Calculated properties

Within r²SCAN with spin–orbit coupling, BiCsBrF$_{3}$ in C2/m is found to have a VB spin splitting of 0.00 meV, a valence-band spin-splitting coefficient α of 0.00 eV Å, a spin-splitting energy ΔE (CB) of 0.00 meV and a k-linear conduction-band spin-splitting coefficient of 0.00 eV Å.
Within r²SCAN+rVV10, SnIrSr$_{5}$N$_{2}$ in P4/mmm is found to have a 2p orbital population per N atom (occupied states) of 4.5 and a normalized first moment of the occupied N 2p projected density of states about E$_{F}$ of -3.40 eV.
C$_{16}$H$_{12}$CoN$_{2}$O$_{4}$ in Cc was studied in r²SCAN+rVV10, where its 2p orbital population per C atom (occupied states) equals 2.5, its VBM-referenced center of mass of the occupied C 2p partial DOS equals -5.64 eV, its 2p orbital population per O atom (occupied states) equals 4.7 and its VBM-referenced center of mass of the occupied O 2p partial DOS equals -3.82 eV.
Within r²SCAN+rVV10, Na3Eu3GaSb4 in P63mc is found to have a mean atoms-in-molecules (AIM) basin volume for Na of 11.4 Å^3, a mean atoms-in-molecules (AIM) basin volume for Eu of 23.2 Å^3, a mean atoms-in-molecules (AIM) basin volume for Ga of 18.6 Å^3 and a mean atoms-in-molecules (AIM) basin volume for Sb of 53.3 Å^3.
Zn$_{3}$Mo$_{4}$Nb$_{2}$C$_{3}$ in C2/c was studied in r2SCAN meta-GGA, where its Nb 4d partial density of states at the Fermi level per eV per Nb atom equals 0.73, its Mo 4d partial density of states at the Fermi level per eV per Mo atom equals 0.83, its Zn 3d partial density of states at the Fermi level per eV per Zn atom equals 0.018 and its C 2p partial density of states at the Fermi level per eV per C atom equals 0.087.
PtSb in P2$_{1}$/m was studied in r2SCAN meta-GGA, where its R(450 nm) equals 58 %, its R(550 nm) equals 61 %, its R(633 nm) equals 61 % and its R(650 nm) equals 62 %.
GaPtNiY in P6$_{3}$mc was studied in r2SCAN meta-GGA, where its mean atoms-in-molecules (AIM) basin volume for Y equals 14.7 Å^3, its mean atoms-in-molecules (AIM) basin volume for Ni equals 15.6 Å^3, its mean atoms-in-molecules (AIM) basin volume for Pt equals 24.4 Å^3 and its mean atoms-in-molecules (AIM) basin volume for Ga equals 15.6 Å^3.
Within r²SCAN shifted to the HSE06 gap, YTlCs$_{2}$F$_{6}$ in Fm$\bar{3}$m is found to have a direct absorption onset at α = 10 μm⁻¹ of 6.30 eV, a direct absorption coefficient at 589 nm of 0.00 per μm and an ideal solar conversion efficiency of a 0.5 micron thick PV cell without phonon-assisted absorption of 0.0 %.
Np$_{3}$YTl$_{4}$S$_{8}$ in R$\bar{3}$m was studied in r²SCAN+rVV10, where its m$_{e}$* in the ab plane equals 0.75 mₑ and its conduction-band effective mass along c equals 35 mₑ.
Within r2SCAN meta-GGA, Al$_{10}$Ge$_{2}$O$_{19}$ in Cmc2$_{1}$ is found to have a 3p orbital population per Al atom (occupied states) of 0.7, a VBM-referenced center of mass of the occupied Al 3p partial DOS of -4.34 eV, a 4s orbital population per Ge atom (occupied states) of 0.6, a VBM-referenced center of mass of the occupied Ge 4s partial DOS of -9.09 eV, a 4p orbital population per Ge atom (occupied states) of 1.0 and a VBM-referenced center of mass of the occupied Ge 4p partial DOS of -6.01 eV.
Within r2SCAN meta-GGA, ScNiZn4 in C2/m is found to have a V/N of 15.1 Å3/atom.
Hf$_{2}$MgNa$_{2}$S$_{6}$ in C2/m was studied in HSE06 hybrid DFT, where its computed energy band gap equals 2.66 eV.
Within r2SCAN meta-GGA, Zn$_{2}$Pd$_{2}$Ba in Fddd is found to have a bulk modulus B of 49 GPa.
Within r2SCAN meta-GGA, Pt$_{8}$La$_{2}$B in Amm2 is found to have a DOS at E$_{F}$ of 0.31 per eV per atom.
Within r2SCAN meta-GGA, CdPt$_{2}$Si in Pmmn is found to have an electronic density of states N(E$_{F}$) with SO coupling of 0.29 per eV per atom.
hexagonal NiTlF$_{3}$ was studied in r²SCAN+U, where its mean atoms-in-molecules (AIM) basin volume for Tl equals 24.8 Å^3, its mean atoms-in-molecules (AIM) basin volume for Ni equals 8.7 Å^3 and its mean atoms-in-molecules (AIM) basin volume for F equals 12.5 Å^3.
Ru$_{2}$P in Pnma was studied in r2SCAN meta-GGA, where its ε′(633 nm) equals 2.8 and its ε″(633 nm) equals 32.
Within r²SCAN+U, Fe$_{3}$Pb$_{8}$F$_{24}$ in P$\bar{1}$ is found to have an average partial charge on lead by Bader partitioning of 1.63 e, an average partial charge on iron by Bader partitioning of 1.96 e and an average partial charge on fluorine by Bader partitioning of -0.79 e.
Al$_{8}$SbAs$_{7}$ in F$\bar{4}$3m was studied in r2SCAN meta-GGA, where its electron effective mass for density of states calculations equals 0.28 mₑ, its conduction band effective density of states N$_{c}$ at 300 K equals 3.6e+18 cm⁻³, its energy separation between the two lowest conduction bands equals 0.26 eV, its effective mass of holes equals 0.50 mₑ, its density of states effective mass of holes equals 1.6 mₑ and its effective valence band density of states (300 K) equals 5.1e+19 cm⁻³.
FeMnAs$_{4}$ in P2/m was studied in r2SCAN meta-GGA, where its 3d orbital population per Mn atom (occupied states) equals 5.6, its normalized first moment of the occupied Mn 3d projected density of states about E$_{F}$ equals -3.06 eV, its 3d orbital population per Fe atom (occupied states) equals 6.9, its normalized first moment of the occupied Fe 3d projected density of states about E$_{F}$ equals -2.02 eV, its 4s orbital population per As atom (occupied states) equals 1.7 and its normalized first moment of the occupied As 4s projected density of states about E$_{F}$ equals -11.24 eV.
Within r2SCAN meta-GGA, Zn$_{2}$Au$_{2}$Ca$_{3}$As$_{4}$ in P$\bar{3}$m1 is found to have an absorption cross section per unit volume of a small sphere in water from 400 to 700 nm of 7.6 μm²/μm³ and an absorption cross section per unit volume of a small sphere in water from 700 to 1350 nm of 2.5 μm²/μm³.
C12H20BPSi in P21 was studied in r²SCAN+rVV10, where its V/N equals 8.9 Å3/atom.
Within r2SCAN meta-GGA, Ce$_{4}$OS$_{4}$Cl$_{2}$ in Cmc2$_{1}$ is found to have a mean atoms-in-molecules (AIM) basin volume for Ce of 19.5 Å^3, a mean atoms-in-molecules (AIM) basin volume for O of 13.0 Å^3, a mean atoms-in-molecules (AIM) basin volume for S of 27.8 Å^3 and a mean atoms-in-molecules (AIM) basin volume for Cl of 28.4 Å^3.
Within r2SCAN meta-GGA, ZnNb$_{4}$ in C2/m is found to have an Im ε$_{inter}$ at ħω = 0.5 eV of 137, an Im ε$_{inter}$ at ħω = 0.75 eV of 82, an Im ε$_{inter}$ at ħω = 1 eV of 55, an Im ε$_{inter}$ at ħω = 1.25 eV of 41, an Im ε$_{inter}$ at ħω = 1.5 eV of 36 and an Im ε$_{inter}$ at ħω = 2 eV of 25.
Within r2SCAN meta-GGA, MnZnSe$_{2}$ in P3m1 is found to have a V/N of 23.9 Å3/atom.
GaCu$_{2}$Pd$_{4}$Sr in R$\bar{3}$m was studied in r2SCAN meta-GGA, where its L* equals 79, its CIELAB red-green coordinate a* equals 0.00, its b* equals 4 and its chroma in the CIE L*a*b* colour space equals 4.
Au$_{17}$Sr$_{2}$ in R$\bar{3}$m was studied in r2SCAN meta-GGA, where its Im ε$_{inter}$ at ħω = 3 eV equals 9.0 and its Im ε$_{inter}$ at ħω = 5 eV equals 4.9.
HCl$_{3}$ in P$\bar{1}$ was studied in r²SCAN+rVV10, where its V/N equals 22.1 Å3/atom.
Within r2SCAN meta-GGA, Au$_{5}$Pd$_{7}$ in C2/m is found to have an Im ε$_{inter}$ at ħω = 3 eV of 10 and an Im ε$_{inter}$ at ħω = 5 eV of 5.1.
Ti2FeCoSb2 in P-4m2 was studied in r2SCAN meta-GGA, where its elastic stiffness C11 equals 226 GPa, its elastic stiffness C12 equals 88.2 GPa, its elastic stiffness C13 equals 75.2 GPa, its elastic stiffness C33 equals 232 GPa, its elastic stiffness C44 equals 70.2 GPa and its elastic stiffness C66 equals 83.3 GPa.
Within r²SCAN+rVV10, BeCeRbSe$_{3}$ in P2$_{1}$/m is found to have an average partial charge on rubidium by Bader partitioning of 0.82 e, an average partial charge on cerium by Bader partitioning of 1.80 e, an average partial charge on beryllium by Bader partitioning of 1.63 e and an average partial charge on selenium by Bader partitioning of -1.41 e.
BiSnMgLa in Pmmm was studied in r²SCAN+rVV10, where its ε′(633 nm) equals -6.0 and its ε″(633 nm) equals 9.7.